aqueous conversion of [Fe(C2O4)(OH)(H2O)3]⁻ (octahedral, quintet, ligand bound by 2 carboxyl O) to [Fe(C2O4)(OH)(H2O)2]⁻ (trigonal bipyramidal, quintet, ligand bound by 2 carboxyl O), balanced by liquid water; ligand, in any protonation state: oxalate
functional: PBE0-D3(BJ)/SMD//B3LYP-D4 with no outer waters
remark: not checked against measurements
standard free energy change ΔG° at 25 °C: -7.4 kJ mol⁻¹

amorphous Al2O3 with 7.2 OH per nm², N atom (in C12H33HfN4; bonded to 2 C and Hf; one of 3 alike) of reacted Hf(NEtMe)4 (turned into C12H33HfN4 (with H from the slab, on O)), coverage 0.45 per nm²
functional: r²SCAN ΔSCF on r²SCAN+rVV10 geometries
remark: not checked against measurements; one small patch, and a learned potential made the glass; the surface is metastable, as it has a lower form; other products may be lower
nitrogen 1s core-level shift (CLS) from the N site with 2 C and one Hf as nearest neighbours in an isolated Hf(NEtMe)4 molecule: 0.11 eV

NH2 on the mixed silicon/titanium-terminated Ti5Si3 (0001) surface
functional: RPBE//rev-vdW-DF2
remark: the same calculation in rev-vdW-DF2 missed its lab check; the program warned about an electronic state
formation energy w.r.t. NH3(g) + H2(g): -0.96 eV

amorphous InZnO_x (In/Zn = 1/5), O atom (bonded to 1 In and 3 Zn at 1.97 to 2.11 Å), defect-free, melt-quenched sample 4
functional: r²SCAN with semicore states
remark: such values missed their lab check; a learned potential made the glass
¹⁷O quadrupole coupling constant (C_Q): 3.19 MHz

amorphous InGaZnO_x (In/Ga/Zn molar ratio 1/3/6), In atom (neighbours O at 2.04, 2.08, 2.17, 2.20 and 2.25 Å; nearest metal Ga at 3.11 Å; 2.75 Å from the defect) at an O vacancy holding one H (charge 0; as H on metal; the missing O was bonded to 1 In, 2 Ga and 1 Zn; nearest metals Zn at 1.7 Å, Ga at 1.9 Å, Ga at 2.3 Å, In at 2.7 Å and Ga at 3.2 Å)
functional: HSE06 on r²SCAN geometries
remark: not checked against measurements; a learned potential made the glass; it may ionize in a larger cell; this method's Ga and In couplings were 30 to 70% too small in two measured radicals; the isotropic part lacks core polarization; this form is never the stable one in HSE06
¹¹⁵In Fermi contact hyperfine coupling: 191 MHz
¹¹⁵In hyperfine coupling tensor principal component (smallest in magnitude): 189 MHz
¹¹⁵In hyperfine coupling tensor principal component (intermediate in magnitude): 190 MHz
principal hyperfine parameter A_ii of ¹¹⁵In (largest in magnitude): 194 MHz

clean C54 TiSi2(001) surface, C atom (bonded to 2 Si and 3 Ti of the surface) of reacted CF (split into C (on Si and Ti) and F (on Ti)), areal coverage of 0.64 per square nanometer
functional: r²SCAN+rVV10
remark: the thin slab distorts; the surface is metastable, as it has a lower form; other products may be lower
shortest C–Si bond length to the surface: 1.77 angstrom
longest C–Si bond length to the surface: 1.78 angstrom
shortest C–Ti bond length to the surface: 2.25 angstrom
longest C–Ti bond length to the surface: 2.47 angstrom
height h above the top non-H atom of the adsorbate-free slab: 0.4 angstrom

InGaZnO4 (P2/m), defect pair of Mg on the Zn site and W on the In site, Ga and Zn ordered in rows, charge +2, spin 1/2, on the In site with 6 O at a mean 2.19 Å, about C1 symmetry, nucleus: Zn with 4 O at 1.96 to 2.06 Å, 3.57 Å from the atom with the most spin
functional: r²SCAN on HSE06 geometries
remark: sensitive to the k-mesh
⁶⁷Zn quadrupolar coupling constant C_Q: 9.54 MHz
spin density integrated over the atom's Voronoi cell: 0.002 electrons

amorphous SiO2 with 4.1 F per nm², etch step (*O)3SiF + CH3F(g) → (*O)2SiF2 + *OCH3 (CH3F breaking the Si-O back bond), at the Si that starts bonded to F at 1.56, O at 1.61, O at 1.62 and O at 1.64 Å, whose 1.61 Å bond breaks, 1.45 nm² cell
functional: HSE06-D3(BJ)//r²SCAN+rVV10 with a CCSD(T) cluster correction
remark: not checked against measurements; one patch of a glass that a learned potential made; one site of one small amorphous model; the surface is metastable, as it has a lower form
adsorption energy E_ads before reaction (negative = exothermic): -0.31 eV

AlN(0001), with three F for every four top Al atoms, C atom (bonded to 2 C and N) of intact adsorbed aniline, coverage 1.00 per nm²
functional: r²SCAN ΔSCF on r²SCAN+rVV10 geometries
remark: its lab check passed, but had no case like this; the slab has an unscreened polarization field; the slab's own field lowers the top's lines by roughly 0.55 eV against the substrate's; a bond of the surface opens
C 1s core-level binding energy (CLBE, from the surface's pre-adsorption vacuum level, aligned to one measured peak): 292.73 eV

A-La2O3, Co on the La site, net spin moment: 4 μB for charge 0, 3 μB for charge -1
functional: HSE06
remark: such values missed their lab check
structural relaxation energy of the q = 0 state from the atomic positions of the q = -1 state: 1.29 eV
mean number of phonons emitted (Huang–Rhys factor) on relaxing in charge state 0 from the charge -1 geometry: 30
ħΩ (charge 0, 0/-1 configuration coordinate): 39 meV
structural relaxation energy of the q = -1 state from the atomic positions of the q = 0 state: 1.27 eV
mean number of phonons emitted (Huang–Rhys factor) on relaxing in charge state -1 from the charge 0 geometry: 32
ħΩ (charge -1, 0/-1 configuration coordinate): 35 meV

amorphous InGaZnO_x (In/Ga/Zn molar ratio 2/1/2), Zn atom (with a share of the trapped electrons; neighbours O at 1.95, 2.01 and 2.07 Å; nearest metal Ga at 2.41 Å; 1.89 Å from the defect) at an O vacancy holding one H (charge -1; as H on metal; the missing O was bonded to 1 In, 1 Ga and 1 Zn; nearest metals Ga at 1.8 Å, Zn at 1.9 Å, Zn at 2.5 Å, In at 2.7 Å and Ga at 3.6 Å)
functional: HSE06 on r²SCAN geometries
remark: such values missed their lab check; a learned potential made the glass; it may ionize in a larger cell; metals trap two of the electrons, and in HSE06 such forms are almost never as stable as charge +1
nuclear quadrupole coupling constant C_Q of ⁶⁷Zn: -20.4 MHz
electric-field-gradient (EFG) asymmetry η: 0.51

amorphous InGaO_x (In/Ga = 1/5), O atom (neighbours Ga at 1.93 Å (which has 5 O), Ga at 1.96 Å (4 O), In at 2.10 Å (6 O), In at 2.28 Å (6 O); 3.58 Å from the defect) at an O vacancy (charge +2; the missing O was bonded to 3 Ga; nearest metals Ga at 1.6 Å, Ga at 2.4 Å, Ga at 3.1 Å, In at 3.3 Å and Ga at 3.6 Å)
functional: LAK with a full core hole on r²SCAN geometries
remark: such values missed their lab check; a learned potential made the glass; includes a lasting rearrangement of the glass
defect-induced shift of the same atom's O K-edge onset: 0.03 eV
O K-edge absorption centroid shift relative to the same atom without the defect: -0.17 eV

amorphous GaZnO_x (Ga/Zn = 2/1), Ga atom (neighbours O at 1.83, 1.87 and 1.91 Å; H at 1.65 Å; nearest metal Zn at 2.89 Å; 1.65 Å from the defect) at an O vacancy holding one H (charge -1; as H on metal; the missing O was bonded to 2 Ga and 1 Zn; nearest metals Ga at 1.4 Å, Zn at 1.8 Å, Ga at 2.2 Å, Ga at 3.1 Å and Ga at 3.2 Å)
functional: r²SCAN ΔSCF
remark: not checked against measurements; a learned potential made the glass; metals trap two of the electrons; without the cell's charged background, about 0.2 eV higher per unit of positive charge
Ga 2p BE shift vs. mean Ga BE of the defect-free film: 0.45 eV

AlCpI2 adsorbed on Al-terminated D023-ZrAl3(110)
functional: r²SCAN+rVV10//rev-vdW-DF2
remark: the same calculation in rev-vdW-DF2 missed its lab check on binding energies; some starts fell apart, so it may be short-lived
harmonic free energy of adsorption at 10 Pa and 200 °C: -1.05 eV
harmonic free energy of adsorption at 10 Pa and 300 °C: -0.77 eV
harmonic free energy of adsorption at 10 Pa and 400 °C: -0.49 eV

monoclinic ZrO2 (P21/c), Cr on the Zr site, -2 charge state, S = 2, near-C1 symmetry
functional: DD-PBE0 on HSE06 geometries
net unpaired spin on all chromium atoms combined: 3.70 electrons
net unpaired spin on all oxygen atoms combined: 0.24 electrons
net unpaired spin on all zirconium atoms combined: 0.06 electrons

the aqueous oxidation of the Si-Si bond of SiH2-Si on an edge of a ten-atom cage cut from silicon and capped with H, as on a (100) face (a cluster model of silicon) by ClO⁻, 3 further explicit waters, etchant at 1 mol/L, multistep oxidation
functional: ωB97M-V/SMD//B3LYP-D4
remark: this method missed its lab check
G(reactant complex) − G(separated reactants) at 25 °C: 35.5 kJ mol⁻¹
first transition-state free energy referenced to the reactants at infinite separation (silicon–oxygen bond formation, 25 °C): 44.6 kJ mol⁻¹
Gibbs free energy of the intermediate (adduct) relative to the separated reactants at 25 °C: 36.8 kJ mol⁻¹
Gibbs energy of the second transition state relative to the separated reactants (Si-O forms, Si-Si breaks and O-Cl breaks, 25 °C): 61.2 kJ/mol
Gibbs free energy of the product complex relative to the separated reactants at 25 °C: -414.7 kJ mol⁻¹

N vacancy near the interface of SiO2 on Si3N4 (model 2), 2.2 Å from interface 2 in a-Si3N4, coordinated by 3 Si
functional: HSE06
remark: one site in one model; shallow levels aren't counted; the defect moves or rebonds away from this site
stable defect charge at E_F − E_V = 0, with E_V that of a-Si3N4: 3 e
stable charge state at the CBM of amorphous Si3N4: -3 e

gaseous CuCl(thf), name: chloro(tetrahydrofuran)copper
functional: G0W0@ωB97X-D3(BJ)//ωB97X-D3(BJ)
remark: not checked against measurements
binding energy of occupied level 1, counted from the highest, with levels of like energy grouped: 8.7 eV
binding energy of occupied level 2, counted from the highest, with levels of like energy grouped: 8.8 eV
binding energy of occupied level 3, counted from the highest, with levels of like energy grouped: 9.7 eV
binding energy of occupied level 4, counted from the highest, with levels of like energy grouped: 10.4 eV
binding energy of occupied level 5, counted from the highest, with levels of like energy grouped: 10.5 eV
binding energy of occupied level 6, counted from the highest, with levels of like energy grouped: 11.0 eV

water-induced Al–N bond scission in aqueous AlF2(H2O)-NHAl(OH)2(H2O) (a molecular model of AlN), microsolvated by 3 additional waters, hydrolysis in pure water
functional: B3LYP-D4/C-PCM
remark: this method missed its lab check; the metal has fewer neighbors than in many solids, so may react far more easily than its film; the metal may hold too few waters; ωB97M-V's barriers on metals are below measured ones; forms with a further bridge, which can be much lower, were left out
Gibbs free energy increase at 25 °C between the two points that define the ωB97M-V barrier: 44.4 kJ mol⁻¹

α-In2Se3-type In2SeTe2 QL, atomic order Se-In-Te-In-Te (bottom first), reversed form, fourfold metal above, in the cell of the polar form with fourfold metal below
functional: r²SCAN+rVV10
remark: not checked against measurements
In-Se bond length (6-coordinated In): 2.74 angstrom
In-Te bond length (6-coordinated In): 3.05 angstrom
minimum bond length d(In–Te) for In in 4-fold coordination: 2.71 angstrom
distance from 4-coordinate In to its farthest Te neighbor: 2.82 angstrom

unsupported 8-cation-layer Hf0.5Zr0.5O2 (101) slab cleaved from the monoclinic P21/c phase, alternating Hf and Zr planes, 2 H2O adsorbed per 41 Å² cell on each surface
functional: r²SCAN+rVV10
remark: not checked against measurements
average surface M–O_3c bond length: 2.10 angstrom
Bader partial charge averaged over surface oxygen atoms bridging 3 cations: -1.31 e
average bond length of surface OH bonded to 1 metal atom: 2.01 angstrom
mean QTAIM charge of surface OH with 1 nearest-neighbour cation: -0.66 e
mean cation–OH bond distance for 2-fold coordinated OH at the surface: 2.15 angstrom
Bader group charge averaged over surface OH species with 2-fold cation coordination: -0.69 e

anatase TiO2, N on the O site, net spin moment: 0 μB for charge +5, 1 μB for charge +4
functional: DD-r²SCAN
remark: it has rearranged away from the named sites; one charge is never the lowest (negative U); from an extrapolated curve; such barriers missed their lab check, and real ones can be far lower
classical barrier for electron capture at charge state +5 (configuration-coordinate diagram): 0.01 eV

N on C's site with added H near the interface of nitrided SiO2 on the polar faces of 4H-SiC, depth 6.4 Å into 4H-SiC measured from interface 1, the (0001) Si face of 4H-SiC facing nitrided SiO2
functional: HSE06
remark: one site in one model; a metastable level; the passivant doesn't stay bonded at the defect; its depth differs with its charge; this method missed its lab check
Fermi level above the 4H-SiC VBM at which charge states +2 and +1 have equal formation energy: 1.86 eV

bare (110)-oriented tungsten surface, surface W atom (bonded to 10 W, and to O of the adsorbate; 0.3 Å above the adsorbate-free surface's top heavy atom) beside intact adsorbed O2, areal coverage of 0.88 per square nanometer
functional: PBEsol ΔSCF on r²SCAN+rVV10 geometries
remark: its lab check passed, but had no case like this; at best metastable, as a reacted form is lower
W 4f7/2 core-level binding energy relative to E_F (calibrated against one experimental peak): 31.55 eV
ΔE_B(W 4f7/2) relative to the substrate line: 0.16 eV

4H-SiC, defect pair of a vacant Si site and a F interstitial, most favourable atomic arrangement for each defect charge
functional: DD-r²SCAN
remark: the spin is unsure; not checked against measurements
defect relaxation volume in charge state -1 at E_F = E_VBM: 7.1 Å3
trace of the relaxation volume tensor for q = -1, E_F at the CBM: 6.6 Å3
dE_f/dε_∥ ((001) biaxial strain, tension positive, charge state -1, E_F = E_VBM): -181 meV/%
lowest slope of formation energy vs. tensile strain among defect orientations, uniaxial stress along [100], charge -1, Fermi level at the valence band maximum: -88 meV/%
max. dE_f/dε over orientations (uniaxial stress ∥ [100], tensile ε > 0, q = -1, E_F = E_VBM): -40 meV/%

gaseous MoOS2, name: oxodisulfidomolybdenum
functional: binary-encounter-Bethe (BEB) theory on G0W0 levels//ωB97X-D3(BJ)
remark: not checked against measurements
total electron-impact ionization cross section at 10 eV: 0.125 Å²
total electron-impact ionization cross section at 12 eV: 1.14 Å²
total electron-impact ionization cross section at 15 eV: 3.45 Å²
total electron-impact ionization cross section at 20 eV: 6.84 Å²
total electron-impact ionization cross section at 30 eV: 11.1 Å²
total electron-impact ionization cross section at 50 eV: 14.0 Å²

the third transition state in the aqueous cleavage of the Ga-O bond of Ga(OH)2(H2O)-OSi(OH)3 (a cluster model of a silicate of Ga) by H2O2 (keeping its O-O bond), 3 further explicit waters, etchant at 1 mol/L, a path on which the metal first binds the new group; at this point: 2 H transfers
functional: B3LYP-D4/C-PCM
Ga-O bond distance (bond to the leaving group): 1.934 angstrom
abs(ν_imag): 560 cm-1

isolated Zr adatom at a close-packed step edge of Ag(100)
functional: r²SCAN+rVV10
remark: this method missed its lab check on metal adatoms; the adatom is metastable, as it's lower once it enters or rearranges the surface; functionals disagree on its spin
ΔE_ads at the bottom of the step, from the free atom (negative for exothermic adsorption): -3.917 eV

the aqueous cleavage of the Si-Si bond of SiH(SiH3)2-SiH3 (a cluster model of silicon) by HF, 2 further explicit waters, etchant at 1 mol/L, direct path with no adduct
functional: PBE0-D3(BJ)/SMD//B3LYP-D4
remark: this method missed its lab check; the change with temperature is unreliable
log10 of the reaction rate per bond in 1/s from the Eyring equation at 80 °C with 1 M etchant: -8.9

diamond cubic Si (Fd-3m), Se on Si's site next to interstitial Ni, charge +1, spin 1/2, about Cs symmetry, nucleus: Si with 4 Si at 2.35 to 2.36 Å, 9.17 Å from the atom with the most spin
functional: DD-PBE0 on HSE06 geometries
remark: probably depends on the cell's size; the isotropic part lacks core polarization
²⁹Si Fermi contact term: -17.5 MHz
axial spin-dipolar term b of the ²⁹Si A-tensor (A∥ = a_iso + 2b): -1.00 MHz

inward diffusion of F at the Al-terminated gamma-TiAl(110) surface, indices of the four-atom cell, the most weakly bound atom of an adsorbed layer of 4.4 F atoms/nm² (3 per cell), with the others left on the surface, from its most stable site up to 2.15 Å deep to that 2.15 to 5 Å deep
functional: r²SCAN+rVV10 on rescaled rev-vdW-DF2 geometries
remark: not checked against measurements; the slab may have a lower magnetic state; not the effective barrier, as the route passes a lower minimum that would trap the atom
transition-state energy relative to the initial state, excluding zero-point energy: 0.71 eV

a Ge dangling bond (backed by three Ge) near the interface of GeO2 on Ge(001), 1.5 Å into the Ge from interface 2, total charge -1, reaction: Ge-H → H in one of that atom's back bonds
functional: r2SCAN
remark: one path at one site in one model; not checked against measurements
reverse energy barrier: 0.37 eV